DFT (r2SCAN) run on In1 O3 Ta1 (C2/c), no spin finished: computed min. direct gap = 0.87 eV
hybrid DFT (HSE06) run on CdZnSn2N4 (Pmn21) finished: computed min. direct gap = 0.88 eV, computed SOC-corrected band gap = 0.88 eV
r²SCAN+U run on Cu3 O12 Ta2 Ti2 (Pn-3) finished: computed min. direct gap = 2.08 eV, computed SOC-corrected band gap = 1.92 eV
hybrid DFT (HSE06) run on BaZn3S4 (P3121) finished: computed min. direct gap = 3.21 eV, computed SOC-corrected band gap = 3.19 eV
hybrid DFT (HSE06) run on Bi1 Hg2 K12 Te5 (R-3m) finished: computed min. direct gap = 1.06 eV
hybrid DFT (HSE06) run on CuMg5O6 (C2/m) finished: computed min. direct gap = 3.67 eV, crystal density = 4.17 g/cm3, decomposition energy (negative if stable) = 29 meV/atom
hybrid DFT (HSE06) run on Be1 O7 Pb2 Si2 (P42/mnm) finished: computed min. direct gap = 4.77 eV
hybrid DFT (HSE06) run on PtSn2O6 (P42/mnm) finished: computed min. direct gap = 3.10 eV, computed SOC-corrected band gap = 3.17 eV
hybrid DFT (HSE06) run on YAsS3 (Cmc21) finished: computed min. direct gap = 2.02 eV, computed SOC-corrected band gap = 1.68 eV
hybrid DFT (HSE06) run on lead hexathiohypodiphosphate (Pb2P2S6) (P21/c) finished: computed min. direct gap = 3.16 eV, computed SOC-corrected band gap = 2.66 eV; vs expt.: band gap = 2.57 eV, band gap = 2.46 eV (monoclinic)
HSEsol run on In4 S4 Sn1 (Pa-3) finished: computed min. direct gap = 2.18 eV, computed SOC-corrected band gap = 2.11 eV, crystal density = 4.95 g/cm3, decomposition energy (negative if stable) = -32 meV/atom; vs expt.: In4 S4 Sn1 (cubic): density = 4.981 g/cm³ (calculated from X-ray cell)
hybrid DFT (HSE06) run on C5 Ge1 Si4 (I-4) finished: computed min. direct gap = 2.92 eV
hybrid DFT (HSE06) run on Ba2 O1 Te1 (P4/nmm) finished: computed min. direct gap = 2.64 eV, computed SOC-corrected band gap = 2.39 eV, crystal density = 5.40 g/cm3, decomposition energy (negative if stable) = -44 meV/atom; vs expt.: optical gap = 3.0 eV (approximate value)
hybrid DFT (HSE06) run on magnesium boron nitride (Mg3BN3) (P63/mmc) finished: computed min. direct gap = 2.53 eV
DFT (r2SCAN) run on Mg1 N2 Zr1 (P3m1) finished: computed min. direct gap = 3.40 eV
hybrid DFT (HSE06) run on Na1 O12 Ta1 W3 (C2/c) finished: computed min. direct gap = 4.49 eV, crystal density = 5.72 g/cm3, decomposition energy (negative if stable) = 23 meV/atom
hybrid DFT (HSE06) run on As2 Cu1 Ga1 K2 (P42/m) finished: computed min. direct gap = 2.04 eV
hybrid DFT (HSE06) run on aluminum arsenide (AlAs) (Pbca) finished: computed min. direct gap = 2.77 eV, computed SOC-corrected band gap = 2.37 eV, crystal density = 3.51 g/cm3, decomposition energy (negative if stable) = 74 meV/atom; vs expt.: AlAs (cubic, F-43m): band gap = 2.16 eV (indirect); AlAs (zincblende, F-43m): smallest direct gap = 3.14 eV (300 K, transmission), density = 3.717 g/cm³ (300 K)
hybrid DFT (HSE06) run on Sr5Sn2O9 (P42/mnm) finished: computed min. direct gap = 4.41 eV
hybrid DFT (HSE06) run on N2 Na1 Ta1 (R-3m) finished: computed min. direct gap = 2.92 eV
DFT (r2SCAN) run on Cu1 P3 Si2 (Cc) finished: computed min. direct gap = 0.52 eV
hybrid DFT (HSE06) run on Bi1 Gd3 O6 (P-3m1) finished: computed min. direct gap = 3.48 eV
hybrid DFT (HSE06) run on CsMgScSe2S (P2/m) finished: computed min. direct gap = 1.96 eV, computed SOC-corrected band gap = 1.84 eV
hybrid DFT (HSE06) run on K4Bi2Si2O7(CO3)2 (R-3m) finished: computed min. direct gap = 5.23 eV